{"compound": "Eu2ZnGe2OS6", "space_group": "P-421m", "method": "LAK", "spin moment of Eu [μB]": 6.85}
{"compound": "EuVO4", "space_group": "I41/amd", "method": "B3LYP", "spin moment of Eu [μB]": 5.90}
{"compound": "BaEu2ZnO5", "space_group": "Pnma", "method": "DFT (LDA)", "spin moment of Eu [μB]": 5.97}
{"compound": "KEuGeS4", "space_group": "P21", "method": "vdW-DF3-opt2", "spin moment of Eu [μB]": 6.40}
{"compound": "KEuSiS4", "space_group": "P21", "method": "DFT-PBE", "spin moment of Eu [μB]": 6.37}
{"compound": "europium(III) tungstate", "space_group": "C2/c", "method": "RPBE", "spin moment of Eu [μB]": 6.09}
{"compound": "monazite-type europium phosphate", "method": "vdW-DF3-opt2", "spin moment of Eu [μB]": 6.07}
{"compound": "rock-salt europium telluride", "method": "vdW-DF-cx", "spin moment of Eu [μB]": 6.81, "experiment": "ordered moment 6.94 μB (NaCl type, for Eu, extrapolated to 0 K)"}
{"compound": "Li2EuGeS4", "space_group": "I-42m", "method": "DFT-r2SCAN", "spin moment of Eu [μB]": 6.87}
{"compound": "EuO", "space_group": "Fm-3m", "method": "HSE06+D3", "spin moment of Eu [μB]": 6.75, "experiment": "ordered moment 6.9 μB (rock salt, for Eu)"}
{"compound": "LiEuPSe4", "space_group": "Ama2", "method": "r²SCAN+D4", "spin moment of Eu [μB]": 6.84}
{"compound": "europium oxysulfate", "space_group": "C2/c", "method": "r²SCANh", "spin moment of Eu [μB]": 5.92, "spin moment of O [μB]": 0.08}